DFT results

AlB2-type MgB2 [P6/mmm], Zn substituting for Mg, 1 in 24 by r²SCAN => mean density of states in a window of roughly ±0.4 eV centred on E_F 0.204 states/eV per atom
LaW2Si2C [P4/mmm] by MS2 => mean density of states in a window of roughly ±0.4 eV centred on E_F 0.436 states/eV per atom
Y3GaO (yttrium gallium oxide) [#63], cadmium substitutional on gallium (Cd_Ga), 1-in-6 replacement by r²SCAN => mean density of states in a window of roughly ±0.4 eV centred on E_F 0.662 states/eV per atom
NbW2MoSe8 [Cm], neutral Nb-on-W antisite (site 2 of 2), 24-atom cell by rVV10 => mean density of states in a window of roughly ±0.4 eV centred on E_F 0.492 states/eV per atom
Cu6BiO8 (copper bismuth oxide) [#225], neutral missing oxygen atom (V_O), supercell size: 30 atoms by DFT-LDA => mean density of states in a window of roughly ±0.4 eV centred on E_F 0.540 states/eV per atom
Ca-Mg-Pd compound CaMg11Pd [#2], neutral missing magnesium atom (V_Mg) (next to 2 Ca, 9 Mg and 1 Pd), supercell size: 26 atoms by r²SCAN => mean density of states in a window of roughly ±0.4 eV centred on E_F 0.467 states/eV per atom
Sr-Mg-Ni-Ga compound SrMgNiGa [#160], neutral gallium on the nickel site (Ga_Ni), supercell size: 32 atoms by GGA-PBEsol => mean density of states in a window of roughly ±0.4 eV centred on E_F 0.643 states/eV per atom
Nb2Ru2Au [P4/mbm] by SG4 => mean density of states in a window of roughly ±0.4 eV centred on E_F 0.669 states/eV per atom
Pd3B (palladium boride) [#62], silver substitutional on palladium (Ag_Pd) (14-fold site), with 4.17% silver by GGA-PBEsol => mean density of states in a window of roughly ±0.4 eV centred on E_F 0.378 states/eV per atom
Nb-Mn-In compound NbMn4In [#216], neutral missing indium atom (V_In), supercell size: 24 atoms by r²SCAN => mean density of states in a window of roughly ±0.4 eV centred on E_F 0.591 states/eV per atom, spin polarization ratio near the Fermi energy -18.77 %, maximum spin magnetic moment on a single atom 3.818 Bohr magnetons
Ta-Co compound Ta2Co [#140], cadmium substitutional on cobalt (Cd_Co), 1-in-8 replacement by HSE => mean density of states in a window of roughly ±0.4 eV centred on E_F 0.613 states/eV per atom
Hf2FeSi2 [C2/m], Al substituting for Si (next to 1 Fe, 7 Hf and 1 Si), 1 in 12 by HSE => mean density of states in a window of roughly ±0.4 eV centred on E_F 0.297 states/eV per atom
W-Pd-Ni compound WPdNi6 [#123] by GGA-PBEsol => mean density of states in a window of roughly ±0.4 eV centred on E_F 1.096 states/eV per atom
Zr2Co3Si5 (zirconium cobalt silicide) [#15], germanium substitutional on silicon (Ge_Si) (site 1 of 3), 1-in-20 replacement by HSE => mean density of states in a window of roughly ±0.4 eV centred on E_F 0.210 states/eV per atom, spin polarization ratio near the Fermi energy 1.77 %, total spin magnetic moment of the cell 1.869 Bohr magnetons, maximum spin magnetic moment on a single atom 0.724 Bohr magnetons
Zr-Au-Sn compound Zr6AuSn2 [#157] by SCAN+rVV10 => mean density of states in a window of roughly ±0.4 eV centred on E_F 0.941 states/eV per atom
Si4C [#12] by GFN1-xTB (tight binding) => mean density of states in a window of roughly ±0.4 eV centred on E_F 0.165 states/eV per atom
Mg-Rh-Zn compound MgRhZn [#107], gallium substitutional on zinc (Ga_Zn), 1-in-9 replacement by GGA-PBEsol => mean density of states in a window of roughly ±0.4 eV centred on E_F 0.298 states/eV per atom
Mg9Si5 (magnesium silicide) [#176], cobalt substitutional on magnesium (Co_Mg) (4-fold site), 1-in-18 replacement by GGA-PBEsol => mean density of states in a window of roughly ±0.4 eV centred on E_F 0.298 states/eV per atom
Rh-Co-Ni compound RhCo5Ni [#8] by GGA-PBEsol => mean density of states in a window of roughly ±0.4 eV centred on E_F 1.238 states/eV per atom, spin polarization ratio near the Fermi energy -48.38 %, maximum spin magnetic moment on a single atom 1.750 Bohr magnetons
Ba2Au3Ge (barium gold germanide) [#25], palladium substitutional on gold (Pd_Au) (next to 3 Au), with 16.7% palladium by GGA-PBEsol => mean density of states in a window of roughly ±0.4 eV centred on E_F 0.515 states/eV per atom
Y3PtZn2 [P-3m1], neutral H interstitial, 36-atom cell by GGA-PBEsol => mean density of states in a window of roughly ±0.4 eV centred on E_F 0.611 states/eV per atom
platinum sesquisulfide (Pt2S3) [#166] by r²SCAN+D3(BJ) => mean density of states in a window of roughly ±0.4 eV centred on E_F 0.223 states/eV per atom
Nb2C [P-3m1], Al substituting for Nb, 1 in 18 by HSE => mean density of states in a window of roughly ±0.4 eV centred on E_F 0.289 states/eV per atom
Hf4Ti2CN5 [#1], neutral missing hafnium atom (V_Hf) (site 2 of 4), supercell size: 24 atoms by SCAN+rVV10 => mean density of states in a window of roughly ±0.4 eV centred on E_F 0.267 states/eV per atom
Ti5TaN6 (titanium tantalum nitride) [#12] by GGA-PBEsol => mean density of states in a window of roughly ±0.4 eV centred on E_F 0.422 states/eV per atom, modulus of rigidity (Hill average) 194.3 GPa, VRH Young's modulus 481.6 GPa, Hill-averaged Poisson ratio 0.239, isotropic aggregate V_P 8.787 km/s, isotropic aggregate V_S 5.146 km/s
Ba-Mg-Sn compound Ba2Mg6Sn3 [#157] by WC => mean density of states in a window of roughly ±0.4 eV centred on E_F 0.362 states/eV per atom
La2Cu2O5 (lanthanum copper oxide) [#55], zirconium substitutional on copper (Zr_Cu), 1-in-8 replacement by optB88-vdW => mean density of states in a window of roughly ±0.4 eV centred on E_F 0.204 states/eV per atom
Au-Sn compound Au5Sn [#155], lead substitutional on tin (Pb_Sn), 1-in-4 replacement by OFR2 => mean density of states in a window of roughly ±0.4 eV centred on E_F 0.274 states/eV per atom
Zr-Pd-Cu compound Zr2Pd9Cu [#123], neutral missing palladium atom (V_Pd) (site 4 of 4), supercell size: 24 atoms by DFT-LDA => mean density of states in a window of roughly ±0.4 eV centred on E_F 0.601 states/eV per atom
Ta4Nb4AsP7 [Cm], Zr substituting for Ta (site 2 of 4), 1 in 8 by GGA-PBEsol => mean density of states in a window of roughly ±0.4 eV centred on E_F 0.333 states/eV per atom
Ba3ScFe2O9 [P-3m1], neutral O vacancy (next to 1 Fe), 30-atom cell by HSE => mean density of states in a window of roughly ±0.4 eV centred on E_F 0.009 states/eV per atom, total spin magnetic moment of the cell 16 Bohr magnetons, maximum spin magnetic moment on a single atom 3.864 Bohr magnetons
Hf4BC3 [Pm-3m], neutral Hf vacancy (next to 6 C), 32-atom cell by rSCAN => mean density of states in a window of roughly ±0.4 eV centred on E_F 0.346 states/eV per atom